Computed values

4H-SiC, As interstitial (As_i), ground-state configuration along the migration path; GGA-PBEsol (remark: not checked against measurements); lowest principal value of the elastic dipole tensor for q = +3, EF = E_VBM (positive = expansive): 27.5 eV; intermediate principal double-force moment of the defect (elastic dipole, positive = expansive), charge +3, Fermi level at the top of the valence band: 35.5 eV; maximum eigenvalue of the elastic dipole tensor Pij for q = +3 and EF = E_VBM (positive = expansive): 46.8 eV
Al(Me-amd)(CH3)2 adsorbed on Rh(111), Me-amd: N,N'-dimethylacetamidinate; rev-vdW-DF2 (remark: some starts fell apart, so it may be short-lived); ΔE_ZPE upon adsorption: 0.05 eV; Bader charge on the adsorbate (net): 0.60 e; adsorption-induced work function change at a coverage of one adsorbate per 1.01 nm²: -1.58 eV; highest-frequency harmonic mode of the adsorbate: 3078 cm^-1
gaseous SnEt2, name: diethyltin; ωB97M-V without VV10//ωB97X-D3(BJ); dipole moment: 0.50 D
CoSi2 [Fm-3m], free-standing 3.07 nm thick (111) film, 30 atomic layers, both faces Si-terminated and cut 0.77 Å above the next Co layer, with 8.2 H atoms/nm² adsorbed in an ordered layer on the top face, 300 K, current along [10-1], by projection on atomic spheres; r²SCAN; fraction of the ballistic conductance carried by layer 12 from the top (Si): 1.1 %; fraction of the ballistic conductance carried by layer 13 from the top (Si): 1.1 %; fraction of the ballistic conductance carried by layer 14 from the top (Co): 8.0 %; fraction of the ballistic conductance carried by layer 15 from the top (Si): 1.1 %; fraction of the ballistic conductance carried by layer 16 from the top (Si): 1.1 %; fraction of the ballistic conductance carried by layer 17 from the top (Co): 7.7 %
amorphous Si3N4 film surface with NH2 and NH site densities of 4.3 and 4.3 nm⁻², respectively, reaction [C3H6Cl2Si]H* + RuO4 → [C3H6Cl2Si]ORuO2(OH)* at a full inhibitor layer of trichloro(propyl)silane (bound by Si(nPr)Cl3 + H* → SiC3H7Cl2* + HCl; 2.6 per nm²), less one molecule per cell,, 1.16 nm² supercell; r2SCAN+rVV10 (remark: not checked against measurements; its edge-sharing tetrahedra may be unusually reactive; one patch of a glass that a learned potential made; the slab has a lower form); reaction energy with the products still adsorbed, referenced to the separated reactants: -1.12 eV
amorphous Al2O3 on an amorphous InGaZn4O7 substrate, Al atom (bonded to 4 O at 1.70 to 1.79 Å; 5.5 Å into the amorphous Al2O3 from the interface) in a stack; HSE (remark: one small model of the interface); IAO-derived net atomic charge q(Al) in the ground state: 1.37 e
Cu adatom at a close-packed step edge on Cu(100); transition-state theory on RPBE with r2SCAN+rVV10's prefactor (remark: the same calculation in r2SCAN+rVV10 missed its lab check on barriers; the prefactor is assumed, and may be tenfold off); per-path rate constant for interlayer exchange down the step at 25 °C: 1700 s⁻¹; per-path rate constant for interlayer exchange down the step at 100 °C: 130000 s⁻¹; per-path rate constant for interlayer exchange down the step at 250 °C: 1.8e+07 s⁻¹; per-path rate constant for interlayer exchange down the step at 400 °C: 2.7e+08 s⁻¹
HfZrO4 [Pc], vacancy of Zr next to interstitial H, polar orthorhombic phase, Hf and Zr in alternate (001) planes, charge -3, atom: O with 1 H at 0.97 Å, 1 Hf at 2.14 Å and 1 Zr at 2.17 Å, 1.0 Å from the defect; r2SCAN ΔSCF (remark: such values missed their lab check); O 1s core-level shift relative to the same site in the perfect crystal: 0.99 eV; O 1s BE shift referenced to the mean over O sites in the pristine host: 0.77 eV; initial-state O 1s binding-energy shift with respect to the corresponding site in the pristine crystal: 0.17 eV; core-hole screening component of the oxygen 1s XPS chemical shift vs. the same crystallographic site in the defect-free crystal: 0.82 eV
amorphous In-Ga oxide (In:Ga = 1:5), O atom (bonded to 1 In and 2 Ga; 3.09 Å from the defect) at an O vacancy holding one H (charge +1; as H on metal; the missing O was bonded to 3 Ga; nearest metals Ga at 2.0 Å, Ga at 2.2 Å, Ga at 2.7 Å, Ga at 3.0 Å and Ga at 3.3 Å); LAK on r2SCAN geometries (remark: such values missed their lab check; a learned potential made the glass; includes a lasting rearrangement of the glass); ¹⁷O QCC (C_Q): 3.65 MHz
hydroxylated monoclinic HfO2(-111), with 2.3 terminal OH and 2.3 bridging OH per nm², C atom (in C7H9Ru; bonded to 3 C and Ru) of the adsorbed product of the step O-H* + Ru(EtCp)2 → O-Ru(EtCp)* + EtCpH, coverage 0.76 per nm²; r2SCAN+rVV10 (remark: the product may have lower forms); d_min(C–C): 1.43 Å; maximum C–C bond length: 1.50 Å; bonded C–Ru distance: 2.14 Å; height above the topmost non-hydrogen atom of the adsorbate-free surface: 2.2 Å
Al5Ni2Zr [No. 139], crystal structure from r2SCAN; r2SCAN + SOC; specific Sharvin conductance, (001) plane: 0.299 ×10¹⁵ S/m²; specific Sharvin conductance, (100) plane: 0.513 ×10¹⁵ S/m²; specific Sharvin conductance, (110) plane: 0.520 ×10¹⁵ S/m²; specific Sharvin conductance, (101) plane: 0.500 ×10¹⁵ S/m²; specific Sharvin conductance, (111) plane: 0.513 ×10¹⁵ S/m²
CHCCHC* + O* -> CCHCC* + OH* on Ir (211); rev-vdW-DF2; breaking C-H bond distance at the TS: 1.53 Å; hydrogen-oxygen distance in the activated complex (bond being formed): 1.13 Å; transition-state imaginary-mode wavenumber with immobile slab atoms, sign dropped: 848 cm^-1; q_ads(TS), net Bader charge: -1.24 e; ZPE correction to Ea,fwd: -0.15 eV
the gas-phase dissociation AlMe(OMe)2⁻ → Al(OMe)2⁻ + CH3; ωB97M-V//ωB97X-D3(BJ) (remark: not checked against measurements; the ion is at best metastable); D(0 K): 1.97 eV
reaction Ru(Me-amd)2* + H* → Ru(Me-amd)* + HMe-amd* on Ru(10-11), HMe-amd: N,N'-dimethylacetamidine, Me-amd: N,N'-dimethylacetamidinate; r2SCAN+rVV10//rev-vdW-DF2 (remark: this method puts whole depositions too far uphill); energy change of the surface reaction, each species adsorbed on its own: 0.55 eV
adsorbed CH3NH on N/Ti-terminated TiN(100); rev-vdW-DF2; smallest bond length between N of the adsorbate and Ti of the surface: 1.95 Å; longest C-H bond length in the adsorbate: 1.11 Å; intramolecular C–N bond length of the adsorbed species: 1.45 Å; intramolecular N–H bond length of the adsorbed species: 1.02 Å
HfSiO4 glass, one He atom, deepest energy well in a single cell, centered 2.7 Å from the closest atom of the undisturbed matrix, with a closest contact of 2.72 Å between He and O; rev-vdW-DF2 on r2SCAN+rVV10 geometries (remark: not checked against measurements; a learned potential made the glass); solution energy (relative to the free gas, negative if bound): -0.03 eV
1L-In2S3 (α-In2Se3 type), at -2% biaxial strain, in a form with sixfold metals and the middle anion moved towards a lower metal, on the polar form's lattice; LDA (remark: not checked against measurements); relative energy (polar phase set to zero): -105.57 meV per 5-atom cell
loss of NH2 from S(NH2)2 to give H2NS in the gas phase; CCSD(T)//ωB97X-D3(BJ) (remark: not checked against measurements); bond dissociation energy at 0 K: 2.50 eV
amorphous phase of In-Ga-Zn-O with 3:1:2 cation stoichiometry, Zn atom (bonded to 4 O; 3.66 Å from the defect) at an O vacancy (charge 0; the missing O was bonded to 3 In and 1 Zn; nearest metals Zn at 1.6 Å, In at 1.9 Å, In at 2.5 Å, In at 2.9 Å and In at 3.1 Å); r²SCAN (remark: not checked against measurements; a learned potential made the glass; it may ionize in a larger cell; with the core hole its sign may differ); initial-state Zn 1s core-level shift (CLS) from the mean Zn binding energy in the defect-free film: 0.19 eV; Zn 1s binding energy shift without final-state effects, relative to the same atom in the absence of the defect: 0.67 eV
diamond (C), substitutional N atom adjacent to a vacancy (N_C–V_C), lowest-energy structure taken separately for each charge; r²SCAN; trace of the relaxation volume tensor for q = -1, EF at the VBM: 0.0 Å³; ΔV_rel (q = -1, EF = EC): -0.9 Å³; slope of defect formation energy vs. (001) biaxial tensile strain, charge state -1, Fermi level at VBM: 2 meV/%; strain derivative of the defect formation energy for uniaxial stress along [110] (tensile strain positive), charge state -1, EF at the VBM, minimum over defect orientations: -40 meV/%; maximum strain derivative of the defect formation energy over orientations, uniaxial tension along [110], charge state -1, Fermi level at the VBM: 41 meV/%
clean W(110), ordered monolayer of the alkyne C8H6 (R-C≡CH → RCC* + ½ H2, R = phenyl), 4.04 molecules/nm², 2 per cell; rev-vdW-DF2 (remark: this kind of calculation missed its lab check; such tilts were far too large); mean chain tilt from the substrate normal: 20.5 degrees
gas-phase reaction Al(dmap)Cl2 → AlHCl2 + CH3N(CH3)CH2C(CH3)O, dmap: 1-dimethylamino-2-propoxide; transition-state theory on ωB97M(2)//PBE0-D3(BJ) with Lindemann falloff (remark: the same calculation in ωB97M-V missed its lab check on main-group rates; the saddle lies below the separated products); log10 of the rate constant in s⁻¹ at 300 °C in 100 Pa of N2: -9.6
amorphous InGaZnO4 of low density (5.24 g/cm³), O atom (bonded to 1 In and 2 Zn at 1.94 to 2.06 Å), defect-free, quenched sample 4; HSE06 on r2SCAN geometries (remark: such values missed their lab check; a learned potential made the glass); ¹⁷O QCC (C_Q): 5.53 MHz
ZrO2:Y,F (antipolar Pbca, Y = 12.5% of cations, F = 6.25% of anions), σ = 0, single SQS configuration, Zr28Y4O60F4; r2SCAN+rVV10; average volume per cation: 34.50 Å³
amorphous phase of In-Ga-Zn-O with 2:1:1 cation stoichiometry, O atom (bonded to 1 Ga and 2 Zn; 3.63 Å from the defect) at interstitial H (charge -1; as H on metal; nearest metals Ga at 1.7 Å, Ga at 1.7 Å, Ga at 2.8 Å, Ga at 3.1 Å and Zn at 3.3 Å); HSE06 on r2SCAN geometries (remark: such values missed their lab check; a learned potential made the glass; usually not the lowest form at this charge); ¹⁷O QCC (C_Q): 5.72 MHz
(001) face of silicon (2×1 structure, rest of the surface covered with H), band of the bend of H bonded to two Si (the lower in wavenumber of 2 such; one mode per cell) at the reacting site after the step Cl* + H* → HCl(g) (with both atoms from the first of two neighbouring top atoms that aren't dimerised (SiH-Cl and SiH-H); each site atom also has an outer H), cell area 2.4 nm²; rev-vdW-DF2 (remark: not checked against measurements; the product may have lower forms); integrated IR absorption intensity per cell, polarised along the surface normal: 0.0 km/mol
amorphous phase of In-Ga-Zn-O with 4:1:1 cation stoichiometry, O atom (bonded to 3 In and 1 Zn; 3.83 Å from the defect) at an O vacancy holding two H (charge +2; as one H on metal and a hydroxyl; the missing O was bonded to 2 In, 1 Ga and 1 Zn; nearest metals In at 1.6 Å, Ga at 2.4 Å, In at 2.5 Å, Zn at 2.8 Å and In at 3.7 Å); HSE06 on r2SCAN geometries (remark: such values missed their lab check; a learned potential made the glass; the sign means little, as η is near 1); ¹⁷O QCC (C_Q): -1.63 MHz
the gas-phase dissociation SiF2ClI → SiFClI + F; PBE0-D3(BJ)//ωB97X-D3(BJ) (remark: not checked against measurements); bond dissociation energy at 0 K: 6.32 eV
MoF adsorbed on Mo(110) precovered with 8.9 C per nm², 1.12 nm² cell; optB88-vdW//rev-vdW-DF2 (remark: the same calculation in rev-vdW-DF2 missed its lab check on clean surfaces; the surface itself rearranges; the layer rearranges into a higher form than its reference, and a lower one may exist; the layer has a lower arrangement that the search missed; may include a further rebuilding of the surface); formation energy (reference species: Mo(s), HF(g), H2(g)): -1.67 eV; weakening of adsorption relative to the clean surface (positive if weaker): -1.18 eV
isolated neutral Al–P diatomic system, lowest electronic state found, relative to the separated-atom limit; scalar-relativistic MP2 (remark: not checked against measurements); two-body interaction energy at 1.5 Å separation: 5.395 eV; two-body interaction energy at 1.6 Å separation: 2.448 eV; two-body interaction energy at 1.8 Å separation: -0.666 eV; two-body interaction energy at 2 Å separation: -1.669 eV
Cu substituting for Al at the coincidence interface of Al-terminated θ-CuAl2(001) with TiN(001), antisite coverage of 1 per 0.72 nm², lattice matching 1:4 (surface cells), θ = 0°, ε(TiN) = 0.3%, 0.3%; r²SCAN (remark: not checked against measurements; an idealized interface, with no sites tried inside the TiN); free-surface segregation energy from a substitutional site in bulk CuAl2 (negative if bound) (antisite atom on the TiN fracture surface): 2.57 eV
surface-bound SiH2I on silicon-terminated tetragonal WSi2(112); rev-vdW-DF2 (remark: this method missed its lab check; some starts fell apart, so it may be short-lived); energy of formation from SiH4(g), HI(g) and H2(g): -1.74 eV